We ran harmonic transition-state theory on optB88-vdW//rev-vdW-DF2 on CCHCHCHC(a) → CHCHC(a) + CHC(a) on the ruthenium (10-11) surface (remark: the same calculation in rev-vdW-DF2 missed its lab check on barriers) and found that its log10 of the forward rate constant in s⁻¹ at 200 °C is 1.5, its log10 of the forward rate constant in s⁻¹ at 300 °C is 3.5, its log10 of the forward rate constant in s⁻¹ at 400 °C is 5.0 and its log10 of the backward rate constant in site⁻¹ s⁻¹ at 300 °C and unit coverages is 3.9. When the surface step BH3* + F* → BH2* + HF* on the (321) face of molybdenum is calculated with harmonic transition-state theory on optB88-vdW//rev-vdW-DF2 (remark: the same calculation in rev-vdW-DF2 missed its lab check on barriers), the log10 of the forward rate coefficient in s⁻¹ per surface site at 200 °C, for unit coverages of the reactants is -5.3, the log10 of the forward rate coefficient in s⁻¹ per surface site at 300 °C, for unit coverages of the reactants is -2.0, the log10 of the forward rate coefficient in s⁻¹ per surface site at 400 °C, for unit coverages of the reactants is 0.3 and the log10 of the backward rate constant in site⁻¹ s⁻¹ at 300 °C and unit coverages is 10.8. We ran harmonic transition-state theory on r²SCAN+rVV10//rev-vdW-DF2 on the surface reaction CHCHCHCHC_ads → CHCHCHCH_ads + C_ads on Si-terminated MoSi2(112) in the tetragonal phase (remark: the same calculation in rev-vdW-DF2 missed its lab check on barriers; the surface itself rearranges; the barrier may be too low, as DFT didn't follow the whole path; the saddle is mainly another motion than the bond's breaking) and found that its log10 of the forward rate constant in s⁻¹ at 200 °C is -13.4, its log10 of the forward rate constant in s⁻¹ at 300 °C is -8.5, its log10 of the forward rate constant in s⁻¹ at 400 °C is -5.1 and its log10 of the backward rate constant in site⁻¹ s⁻¹ at 300 °C and unit coverages is 2.5. We ran harmonic transition-state theory on rev-vdW-DF2 on the elementary step CH3N* + * → CH2N* + H* on θ-CuAl2(001) with Al termination (remark: this method missed its lab check on barriers) and found that its log10 of the forward rate constant in s⁻¹ at 200 °C is -0.3, its log10 of the forward rate constant in s⁻¹ at 300 °C is 2.0, its log10 of the forward rate constant in s⁻¹ at 400 °C is 3.6 and its log10 of the backward rate constant in site⁻¹ s⁻¹ at 300 °C and unit coverages is 7.9. We ran harmonic transition-state theory on optB88-vdW//rev-vdW-DF2 on Mo(PF3)6* → Mo(PF3)5* + PF3* on Si-terminated Mo3Si(110) (remark: the same calculation in rev-vdW-DF2 missed its lab check on barriers) and found that its log10 of the forward rate constant in s⁻¹ at 200 °C is 0.4, its log10 of the forward rate constant in s⁻¹ at 300 °C is 2.7, its log10 of the forward rate constant in s⁻¹ at 400 °C is 4.3 and its log10 of the probability of reaction per surface impingement from the gas at 300 °C is -10.0. When the reaction CH3CH2CH2(a) → CH3CH2CH(a) + H(a) on IrSi(011), Si termination, b < a < c axis convention is calculated with harmonic transition-state theory on rev-vdW-DF2 (remark: this method missed its lab check on barriers), the log10 of the forward rate constant in s⁻¹ at 200 °C is 3.1, the log10 of the forward rate constant in s⁻¹ at 300 °C is 4.8, the log10 of the forward rate constant in s⁻¹ at 400 °C is 6.0 and the log10 of the backward rate constant in site⁻¹ s⁻¹ at 300 °C and unit coverages is 8.6. We ran harmonic transition-state theory on optB88-vdW//rev-vdW-DF2 on the surface reaction SiIOCH(CH2N(CH3)2)(CH3)(ads) → SiOCH(CH2N(CH3)2)(CH3)(ads) + I(ads) on δ-Ni2Si(100) (Ni termination, b < a < c setting) (remark: the same calculation in rev-vdW-DF2 missed its lab check on barriers; the saddle is mainly another motion than the bond's breaking) and found that its log10 of the forward rate constant in s⁻¹ at 200 °C is 10.9, its log10 of the forward rate constant in s⁻¹ at 300 °C is 11.2, its log10 of the forward rate constant in s⁻¹ at 400 °C is 11.4 and its log10 of the backward rate constant in site⁻¹ s⁻¹ at 300 °C and unit coverages is 7.9. When the reaction of adsorbed CoH(PF3)4 with adsorbed H to form adsorbed Co(PF3)4 and adsorbed H2 on the Si-terminated (111) facet of CoSi2 is calculated with harmonic transition-state theory on RPBE//rev-vdW-DF2 (remark: probably too high; only an estimate, as no saddle converged), the log10 of the forward rate coefficient in s⁻¹ per surface site at 200 °C, for unit coverages of the reactants is 2.8, the log10 of the forward rate coefficient in s⁻¹ per surface site at 300 °C, for unit coverages of the reactants is 5.2 and the log10 of the forward rate coefficient in s⁻¹ per surface site at 400 °C, for unit coverages of the reactants is 6.8.